Computed values

LiCa2Pt4Si3 [P-4m2]; r2SCAN; colour parameter L* 78; CIE 1976 a* coordinate 0.00; yellowness (b*) 6; CIELAB chroma C* 6
NaMnGe2Cl8 [P-1, #2]; r²SCAN+U+rVV10 shifted to the HSE06 gap; computed absorption onset energy minus bandgap 0.03 eV; direct-transition absorption onset at α = 10 × 10⁴ cm⁻¹ 1.29 eV; coefficient of direct absorption for 589 nm light 0.56 per μm; ideal solar conversion efficiency of a 0.5 micron thick PV cell without phonon-assisted absorption 26.7 %
La5Ga2Sb [I4/mcm, #140]; r2SCAN; net magnetic moment μ 0.0 μB/atom
La2MoC2 [P4_2/mnm, #136]; r2SCAN; magnitude of the Mo quadrupole coupling constant 4.55 MHz; highest nuclear quadrupole resonance frequency of molybdenum 1.26 MHz
La2AuAl7 [P4mm, #99]; r2SCAN; shear modulus 47.4 GPa; modulus of elasticity 119 GPa; Poisson's ratio σ 0.26; crystal density 5.24 g/cm3; bulk modulus (K) 81.9 GPa; elastic anisotropy index Aᵁ 0.20
TlCoFe2Br8 [P1, #1]; r²SCAN+U+rVV10; electron DOS effective mass 8.8 mₑ; effective density of states at the conduction band edge at room temperature 6.5e+20 cm⁻³; energy offset of the next same-spin conduction band 0.06 eV; spin splitting between the conduction band edges 0.99 eV; m_h* 8.3 mₑ; hole DOS mass m_dh 5.0 mₑ
Ce2InS5 [Pbam, #55]; r2SCAN; V/N 22 Å³ per atom
Ni6GaSn [P-6m2, #187]; r2SCAN; ħω_p 2.98 eV; root-mean-square Fermi velocity 2.64 ×10⁵ m/s; bulk resistivity × electron mean free path 16.9 ×10⁻¹⁶ Ω m²; minimum plasma frequency 2.44 eV; largest principal value of ω_p 3.83 eV; figure of merit ρλ along the optimal transport axis 9.77 ×10⁻¹⁶ Ω m²
CsRbSiSeS2 [C2/m, #12]; r²SCAN+rVV10; electron mass in a direction 20° away from the perpendicular to the b–c plane 0.75 mₑ; electron effective mass along b 1.3 mₑ; electron effective mass along a direction 20° from [001] 4.4 mₑ
RaPt2O6 [P-31m]; r2SCAN; avg. Bader charge (Ra) 1.75 e; avg. Bader charge (Pt) 1.82 e; avg. Bader charge (O) -0.90 e
Sc2TaN3 [Pnma]; r2SCAN; elastic stiffness constant C44 168 GPa; elastic stiffness constant C55 216 GPa; elastic stiffness constant C66 167 GPa
C10H9Cl2NO3 [P-1]; HSE06; computed E_gap 3.1 eV
CsNaZnTe2 [C2/c, #15]; r²SCAN+rVV10; VB1–VB2 splitting 0.02 eV
C11H20N2O [P2_1, #4]; HSE06; computed minimum direct band gap 5.99 eV; bandgap calculated with spin–orbit coupling (SOC) 5.98 eV
ZrRuAl [Pnma, #62]; r2SCAN; Re ε_r at 633 nm wavelength 2.2; imaginary part of the dielectric constant at a wavelength of 633 nm 23
Cs2CrVBr6 [C2/m, #12]; r²SCAN+U+rVV10; energy above the convex hull 2 meV/atom; crystal density 4.51 g/cm3